Simulation summary

- bare NiAl(110), Ti atom (bonded to 4 I, and to Ni of the surface) of intact adsorbed TiI4, coverage 1.08 per nm²: r2SCAN+rVV10 (remark: at best metastable, as a reacted form is lower) shortest Ti–I bond length 2.73 Å, longest Ti–I bond length 2.82 Å, adsorbate–substrate bond distance d(Ti–Ni) 2.26 Å, Δz above the uppermost heavy atom of the adsorbate-free surface 2.1 Å
- amorphous SiO2 with 4.1 OH per nm², Ti atom (bonded to 4 I, and to 2 O of the surface) of intact adsorbed TiI4, coverage 0.69 per nm²: r2SCAN+rVV10 (remark: one small patch, and a learned potential made the glass; the surface is metastable, as it has a lower form) shortest Ti–I bond length 2.57 Å, longest Ti–I bond length 2.72 Å, minimum Ti–O bond distance to the substrate 2.21 Å, largest Ti(adsorbate)–O(surface) bond distance 2.26 Å, Δz above the uppermost heavy atom of the adsorbate-free surface 0.9 Å
- bare RuAl(110), Ti atom (in I3Ti; bonded to 3 I, and to 2 Ru and 2 Al of the surface) of reacted TiI4 (split into I3Ti (on Al and Ru) and I (on Al and Ru)), coverage 1.00 per nm²: r2SCAN+rVV10 (remark: other products may be lower) shortest Ti–I bond length 2.91 Å, longest Ti–I bond length 3.18 Å, adsorbate–substrate bond distance d(Ti–Ru) 2.37 Å, minimum Ti–Al bond distance to the substrate 2.81 Å, largest Ti(adsorbate)–Al(surface) bond distance 2.96 Å, Δz above the uppermost heavy atom of the adsorbate-free surface 1.9 Å